Simulation summary

Task: estimate the DFT-r2SCAN result for B5N4P in I-4 (+0.8% uniaxial strain along [001]).
Answer: strain energy E_s 0.747 meV/atom and σ_uniaxial (tensile > 0) 4.709 GPa

Q: What does AM05 give for cinnabar mercuric telluride (-2% (11-20) biaxial strain)?
A: The strain energy E_s is 5.926 meV/atom and the average in-plane stress (tensile positive) is -1.727 GPa.

Task: estimate the DFT-r2SCAN result for In6WO12 in R-3 (-1.5% biaxial strain in the (0001) plane).
Answer: strain energy E_s 4.903 meV/atom and average in-plane stress (tensile positive) -4.353 GPa

Q: What does vdW-DF3-opt1 give for InN (indium(III) nitride) in F-43m, cubic (-4.5% (110) biaxial strain)?
A: The strain energy E_s is 46.86 meV/atom and the average in-plane stress (tensile positive) is -10.38 GPa.

Task: estimate the r2SCAN+SOC result for MoO3 (molybdic oxide) in P63, hexagonal (-1.2% (10-10) biaxial strain).
Answer: strain energy E_s 2.117 meV/atom and average in-plane stress (tensile positive) -2.352 GPa

Q: What does PET-OMat-S (machine-learned potential) give for ordered Ga0.25Al0.75P0.25As0.75 in Amm2, orthorhombic (-1.5% (001) biaxial strain)?
A: The strain energy E_s is 3.618 meV/atom and the average in-plane stress (tensile positive) is -1.708 GPa.

Q: What does MACE-MPA-0 (machine-learned potential) give for trigonal BaSi2 in P-3m1 (-0.75% biaxial strain in the (11-20) plane)?
A: The strain energy E_s is 0.783 meV/atom and the average in-plane stress (tensile positive) is -0.658 GPa.

Q: What does AM05 give for half-Heusler ZrCoBi (-1% uniaxial deformation along [110])?
A: The strain energy E_s is 1.006 meV/atom and the σ_uniaxial (tensile > 0) is -1.642 GPa.

Q: What does CHGNet 0.3.0 (machine-learned potential) give for La6Sb3Se2S in C2/m, monoclinic (-1.5% uniaxial deformation along [010])?
A: The strain energy E_s is 1.705 meV/atom and the σ_uniaxial (tensile > 0) is -1.229 GPa.

Task: estimate the DFT-r2SCAN result for beta-silicon carbide ([110], [001] shear strain component = +1.5%).
Answer: strain energy E_s 1.894 meV/atom and shear stress 3.916 GPa

Q: What does r2SCAN+D3(BJ) give for HfSn2S5Se in Cm, monoclinic (-1.5% uniaxial deformation along [001])?
A: The strain energy E_s is 0.498 meV/atom and the σ_uniaxial (tensile > 0) is -0.475 GPa.

Q: What does PET-OMat-S (machine-learned potential) give for cubic Cs2NaAlF6 in Fm-3m (-1% biaxial strain in the (001) plane)?
A: The strain energy E_s is 0.300 meV/atom and the average in-plane stress (tensile positive) is -0.300 GPa.

Q: What does DFT (LDA) give for the rubidium silver telluride RbAg3Te2 in P-3m1, trigonal (+1.6% biaxial (0001) strain at constant perpendicular cell length) (remark: doubtful: it relaxed to a cell whose proportions differ from the given one's by over 8%)?
A: The strain energy E_s is 3.188 meV/atom and the average in-plane stress (tensile positive) is 0.959 GPa.

Q: What does MACE-MPA-0 (machine-learned potential) give for In3AlO6 in P-6m2 (+1.6% uniaxial strain along [11-20], other dimensions held)?
A: The strain energy E_s is 2.401 meV/atom and the σ_uniaxial (tensile > 0) is 3.724 GPa.

Q: What does DFT-r2SCAN give for hexagonal zinc telluride in P63mc, hexagonal ([0001], [1-100] shear strain component = +1.12%)?
A: The strain energy E_s is 0.233 meV/atom and the shear stress is 0.235 GPa.

Task: estimate the PET-OMat-S+D3(BJ) (machine-learned potential) result for the rubidium palladium hydride Rb2PdH6 in Fm-3m, cubic (-0.8% uniaxial deformation along [110]).
Answer: strain energy E_s 0.057 meV/atom and σ_uniaxial (tensile > 0) -0.151 GPa